Simulation summary

* NiCuAl (No. 194): DFT-r2SCAN interband imaginary permittivity ε″ at 3 eV 11, interband imaginary permittivity ε″ at 5 eV 8.5
* In2Se3 (R-3c): r2SCAN+rVV10 interband imaginary permittivity ε″ at 3 eV 13, interband imaginary permittivity ε″ at 5 eV 12
* Y2Zn16Al (R3m): DFT-r2SCAN interband imaginary permittivity ε″ at 3 eV 22, interband imaginary permittivity ε″ at 5 eV 5.1
* Tb3Al (No. 221): DFT-r2SCAN interband imaginary permittivity ε″ at 0.5 eV 25, interband imaginary permittivity ε″ at 0.75 eV 18, interband imaginary permittivity ε″ at 1 eV 33, interband imaginary permittivity ε″ at 1.25 eV 36, interband imaginary permittivity ε″ at 1.5 eV 39, interband imaginary permittivity ε″ at 2 eV 19
* YScCTe (P-3m1): DFT-r2SCAN interband imaginary permittivity ε″ at 0.5 eV 4.7, interband imaginary permittivity ε″ at 0.75 eV 1.0, interband imaginary permittivity ε″ at 1 eV 5.4, interband imaginary permittivity ε″ at 1.25 eV 8.3, interband imaginary permittivity ε″ at 1.5 eV 11, interband imaginary permittivity ε″ at 2 eV 11
* Zr2NiPd3Al2 (P3m1): DFT-r2SCAN interband imaginary permittivity ε″ at 3 eV 16, interband imaginary permittivity ε″ at 5 eV 7.8
* HoAl2 (Fd-3m): DFT-r2SCAN interband imaginary permittivity ε″ at 0.5 eV 55, interband imaginary permittivity ε″ at 0.75 eV 34, interband imaginary permittivity ε″ at 1 eV 27, interband imaginary permittivity ε″ at 1.25 eV 25, interband imaginary permittivity ε″ at 1.5 eV 31, interband imaginary permittivity ε″ at 2 eV 38
* Y4SnPSe2 (No. 10): r2SCAN+rVV10 interband imaginary permittivity ε″ at 0.5 eV 6.8, interband imaginary permittivity ε″ at 0.75 eV 5.2, interband imaginary permittivity ε″ at 1 eV 4.1, interband imaginary permittivity ε″ at 1.25 eV 6.5, interband imaginary permittivity ε″ at 1.5 eV 8.9, interband imaginary permittivity ε″ at 2 eV 7.8